compound	symmetry	system	functional	remark	result
Nb2Hf2CN3	P2/m	(110) surface, t_film = 5.3 Å	DFT (r2SCAN)	-	near-Fermi-level density of states (DOS, window half-width ≈ 0.2 eV) 0.260 states/eV per atom
BiSnAu2	-	(001)-oriented film, ~8 Å thick ({10-10} of the parent hexagonal lattice), outermost Bi replaced by Sb	LDA (VWN)	-	near-Fermi-level density of states (DOS, window half-width ≈ 0.2 eV) 0.463 states/eV per atom
Ga3Pd2PtMg3	P-62m	(10-10) surface, t_film = 12.0 Å	DFT (PBEsol)	doubtful	near-Fermi-level density of states (DOS, window half-width ≈ 0.2 eV) 0.430 states/eV per atom
Au4Ni	I4/m	(100) surface, t_film = 9.5 Å	DFT (PBEsol)	-	near-Fermi-level density of states (DOS, window half-width ≈ 0.2 eV) 0.582 states/eV per atom
NiAg2Cu4	R3m	-	WC	-	near-Fermi-level density of states (DOS, window half-width ≈ 0.2 eV) 0.463 states/eV per atom
Ag5Cu4	Fmm2	(010) surface, 11.8 Å film	DFT (PBEsol)	-	near-Fermi-level density of states (DOS, window half-width ≈ 0.2 eV) 0.332 states/eV per atom
CaC2-type YC2	-	(001) surface, t_film = 9.2 Å	DFT (r2SCAN)	-	near-Fermi-level density of states (DOS, window half-width ≈ 0.2 eV) 0.363 states/eV per atom
Nb5Mo3	P4/mmm	(110) surface, 11.3 Å film	optPBE-vdW	-	near-Fermi-level density of states (DOS, window half-width ≈ 0.2 eV) 0.975 states/eV per atom
InPt8	I4/mmm	(100) surface, t_film = 12.6 Å	r²SCAN+SOC	-	near-Fermi-level density of states (DOS, window half-width ≈ 0.2 eV) 1.130 states/eV per atom
Cr2As	P4/nmm	(100) surface, t_film = 10.5 Å	DFT (LDA)	doubtful	near-Fermi-level density of states (DOS, window half-width ≈ 0.2 eV) 0.978 states/eV per atom; spin polarisation near the Fermi level -2.21 %; maximum spin magnetic moment on a single atom 2.926 μB
CuHfSc	I4mm	(110) surface, t_film = 4.4 Å	hybrid DFT (HSE06)	-	near-Fermi-level density of states (DOS, window half-width ≈ 0.2 eV) 0.525 states/eV per atom
Pd3Co2	R-3m	(10-11) surface, t_film = 9.2 Å	N12	-	near-Fermi-level density of states (DOS, window half-width ≈ 0.2 eV) 1.397 states/eV per atom; spin polarisation near the Fermi level -50.97 %; maximum spin magnetic moment on a single atom 1.845 μB
GaNiPdTi	F-43m	(110) surface, t_film = 8.5 Å	DFT (r2SCAN)	-	near-Fermi-level density of states (DOS, window half-width ≈ 0.2 eV) 0.675 states/eV per atom
Pt2YSrP2	P-3m1	(11-20) surface, t_film = 8.2 Å	hybrid DFT (HSE06)	-	near-Fermi-level density of states (DOS, window half-width ≈ 0.2 eV) 0.331 states/eV per atom
Ag2Ca3	P4/mbm	-	hybrid DFT (HSE06)	-	near-Fermi-level density of states (DOS, window half-width ≈ 0.2 eV) 0.660 states/eV per atom
AlTi2	-	(010)-oriented film, thickness ~9 Å, Cd replacing the outermost Al atoms	DFT (PBEsol)	-	near-Fermi-level density of states (DOS, window half-width ≈ 0.2 eV) 1.193 states/eV per atom; spin polarisation near the Fermi level 1.30 %; maximum spin magnetic moment on a single atom 0.252 μB
LiPdH	P4/mmm	-	DFT (PBEsol)	-	near-Fermi-level density of states (DOS, window half-width ≈ 0.2 eV) 0.145 states/eV per atom
CoMn3	Fm-3m	(110) surface, t_film = 4.0 Å	r²SCAN+rVV10	-	near-Fermi-level density of states (DOS, window half-width ≈ 0.2 eV) 0.803 states/eV per atom; spin polarisation near the Fermi level -49.09 %; maximum spin magnetic moment on a single atom 4.112 μB
Au2InSb	R-3m	(11-20) surface, t_film = 8.3 Å	hybrid DFT (HSE06)	-	near-Fermi-level density of states (DOS, window half-width ≈ 0.2 eV) 0.363 states/eV per atom
GaCuIrV	F-43m	(110) surface, t_film = 18.9 Å	optB88-vdW	-	near-Fermi-level density of states (DOS, window half-width ≈ 0.2 eV) 0.476 states/eV per atom
Zn3Ni2IrLa3	P-62m	(10-10) surface, t_film = 6.2 Å	DFT (r2SCAN)	-	near-Fermi-level density of states (DOS, window half-width ≈ 0.2 eV) 0.691 states/eV per atom
NiNbSi	Pnma	(100) surface, t_film = 9.3 Å	vdW-DF-cx	-	near-Fermi-level density of states (DOS, window half-width ≈ 0.2 eV) 0.718 states/eV per atom
PdRh8	I4/mmm	(100) surface, t_film = 8.0 Å	WC	-	near-Fermi-level density of states (DOS, window half-width ≈ 0.2 eV) 1.769 states/eV per atom
Mn3Si4	I4/mmm	(101) surface, t_film = 8.5 Å	r²SCAN+rVV10	-	near-Fermi-level density of states (DOS, window half-width ≈ 0.2 eV) 0.391 states/eV per atom; spin polarisation near the Fermi level -35.10 %; maximum spin magnetic moment on a single atom 3.688 μB